## amorphous In-Ga-Zn-O (In:Ga:Zn = 1:3:6), O atom (bonded to 2 Ga and 1 Zn; 2.96 Å from the defect) at interstitial H (charge -1; as H on metal; nearest metals Zn at 1.6 Å, Zn at 1.8 Å, Zn at 2.6 Å, Ga at 2.9 Å and Ga at 3.4 Å)
HSE06 on r2SCAN geometries results
remark: such values missed their lab check; a learned potential made the glass; usually not the lowest form at this charge; includes a lasting rearrangement of the glass; the sign means little, as η is near 1
¹⁷O QCC (C_Q): 4.13 MHz

## the reaction RhH(CO)4* → RhH(CO)3* + CO* on Rh(111) precovered with 6.0 NH per nm², 1.01 nm² cell
harmonic transition-state theory on r2SCAN+rVV10//rev-vdW-DF2 results
remark: the same calculation in rev-vdW-DF2 missed its lab check on clean surfaces' barriers; no saddle, as the path falls straight to the products; the slab's lower magnetic state isn't used; may be too fast, as any rise to the separated fragments isn't counted
log10(reaction probability per collision from the gas) at 300 °C, site blocking by the layer ignored: 0.0

## isolated slab with 6 metal-atom layers built from bulk antipolar Pbca HfO$_2$ in the (100) orientation, orientation given for a 10.0 × 5.2 × 5.0 Å bulk cell, each surface with 1 NH in place of 1 O per 26 Å²
r2SCAN on r2SCAN+rVV10 geometries results
remark: not checked against measurements; the bare film is only metastable
total-energy change per substitution of NH for O on the bare film, with uptake of NH$_3$ and release of H$_2$O (negative when energetically favoured): 1.125 eV

## RuO2 (P42/mnm), S migration by the interstitial mechanism, in the fastest direction, nearly isotropic, under 1 bar each of H2S and H2, as if the solution stayed dilute and no compound formed
RPBE + harmonic transition-state theory on rescaled r2SCAN geometries and vibrations results
remark: not checked against measurements; run without spin, though r2SCAN would give the crystal moments; a lower path may have been missed
base-10 logarithm of the permeability in atoms per meter per second at 100 °C: -51.3
base-10 logarithm of the permeability in atoms per meter per second at 400 °C: -19.8
base-10 logarithm of the permeability in atoms per meter per second at 800 °C: -5.1